First-principles data

## regular Hf-O bond near the interface of HfO2 on Si(001), 1.7 Å into the amorphous HfO2 from interface 1, the upper (001) face of Si against HfO2, total charge 0, reaction: among the atoms of Hf-O + H2O, a step that breaks Si-O, Hf-O and O-H and forms Si-O, Si-O and O-H
HSE06 + transition-state theory with a kT/h prefactor results
remark: one path at one site in one model; a more direct path may be much lower; more than one step, with one saddle converged; not checked against measurements
lg(k_f/s⁻¹), ZPE-corrected, at 125 °C: -5.8
lg(k_f/s⁻¹), ZPE-corrected, at 400 °C: 2.1

## SiO2 on Si(001), Si dangling bond (backed by three Si, a centre of the Pb family) near the interface, 0.9 Å into the Si from interface 1, total charge 0, reaction: Si-F + H2O → Si-OH + HF
r²SCAN+rVV10 + transition-state theory with a kT/h prefactor results
remark: one path at one site in one model; the reactants have a lower arrangement; not checked against measurements
lg(k_f/s⁻¹), ZPE-corrected, at 125 °C: 2.9
lg(k_f/s⁻¹), ZPE-corrected, at 400 °C: 7.2